intermetallic Ti4PdCu in I422, No. 97 | optB88-vdW | near-Fermi-level density of states (DOS, window half-width ≈ 0.2 eV) 1.456 states/eV per atom
Au2Se (gold selenide) in P-3m1, No. 164 | r²SCAN+rVV10 | near-Fermi-level density of states (DOS, window half-width ≈ 0.2 eV) 0.515 states/eV per atom | Fermi velocity averaged over the Fermi surface 8.688 10⁵ m/s
intermetallic Mg4In3Sn in P4/mmm, No. 123, at the lattice parameters of Mg4In3Ga | AM05 (remark: doubtful) | near-Fermi-level density of states (DOS, window half-width ≈ 0.2 eV) 0.395 states/eV per atom
SrFe2Se4 in I4/m, +0.8% biaxial strain in the (001) plane | DFT-PBEsol | near-Fermi-level density of states (DOS, window half-width ≈ 0.2 eV) 0.706 states/eV per atom | spin polarization near E_F -24.05 % | largest on-site spin moment 0.494 μB | total energy per atom referenced to zero strain 0.622 meV per atom | half-trace of the in-plane stress tensor (compression negative) 0.657 GPa
BaNi2Ga5 in Immm | vdW-DF-cx | near-Fermi-level density of states (DOS, window half-width ≈ 0.2 eV) 0.332 states/eV per atom
MgYRh2Si2 (magnesium yttrium rhodium silicide) in P-3m1, No. 164 | WC | near-Fermi-level density of states (DOS, window half-width ≈ 0.2 eV) 0.429 states/eV per atom
S5 Sn1 Te1 V2 in P3m1, No. 156, +0.5% (0001) biaxial strain | DFT (LDA) | near-Fermi-level density of states (DOS, window half-width ≈ 0.2 eV) 0.642 states/eV per atom | spin polarization near E_F -31.50 % | largest on-site spin moment 0.501 μB
intermetallic WOs2Ni in P4/mmm, No. 123, at the lattice parameters of WFe2Ni | DFT (LDA) | near-Fermi-level density of states (DOS, window half-width ≈ 0.2 eV) 0.392 states/eV per atom | Fermi velocity averaged over the Fermi surface 6.784 10⁵ m/s | largest on-site spin moment 0.000 μB